TASK gives LiLuTe2 (11-20) (No. 164) (8.4 Å film) a calculated band gap of 2.77 eV.
DFT-PBEsol predicts that Al substituting for Co in FeCo2InN (P2/m) (1 in 12) has a density of states within about 0.4 eV of the Fermi level of 0.999 states/eV per atom, a spin polarisation near the Fermi level of -22.20 %, a net spin moment of the cell of 14.6 μB and a largest spin moment on one atom of 1.564 μB.
PBEsol+DMFT predicts that a neutral interstitial nitrogen atom (N_i) in LaFe3Ge2 (No. 194) (36-atom cell) has a largest lasting moment of a d shell in the paramagnet of 2.523 μB and a largest instantaneous moment of a d shell of 2.740 μB.
rVV10 predicts that a freestanding sheet of P2WO8 (No. 164) (2 layers) has an electron affinity of 8.06 eV.